Computed values

1. a free-standing (001) film of 4 cation layers cut from polar orthorhombic (Pca21) HfO2, polar axis c, with 2 H2O taken up on each face per 26 Å² cell: PBEsol on r2SCAN+rVV10 geometries (remark: not checked against measurements; includes the effect of the field from its faces' net charge; it may have no barrier to the lower form; only metastable) slab energy in excess of the bulk crystal and free H₂O at 0 K, divided by the total area of both surfaces -0.022 J/m^2, relative energy ΔE taking the bulk m-phase (P21/c) and isolated H₂O at 0 K as zero 50.9 meV per cation
2. unsupported 8-cation-layer Hf₀.₅Zr₀.₅O₂ (112) slab cleaved from the tetragonal P42/nmc phase, indexed on a 3.6 × 3.6 × 5.2 Å cell, Hf and Zr in alternate planes, in-plane lattice relaxed, with areas as cut, bare: HSE06 on r2SCAN+rVV10 geometries (remark: not checked against measurements; the film left that phase as it relaxed, and what it became depends on the search) surface excess energy per unit area relative to the parent crystal, averaged over both sides 1.376 J/m^2, E − E(bulk monoclinic P21/c) 518.6 meV per cation, magnitude of the vacuum potential step across the slab 0.01 eV